PBEsol ΔSCF on r2SCAN+rVV10 geometries predicts that a C atom (in C12H14Hf; bonded to H, 2 C and Hf; one of 8 alike) of the adsorbed product of the step O-Hf(MeCp)2(OMe)* + H → O-Hf(MeCp)2* + MeOH (earlier: Hf(MeCp)2Me(OMe) binds at O-H and loses Me as CH4) on α-cristobalite SiO₂ (101) with silanol number αOH = 4.9 nm⁻² (single silanols) (coverage = 0.61/nm2) (remark: its lab check passed, but had no case like this; the product may have lower forms) has a C 1s core-level binding energy (CLBE, from the surface's pre-adsorption vacuum level, aligned to one measured peak) of 289.68 eV.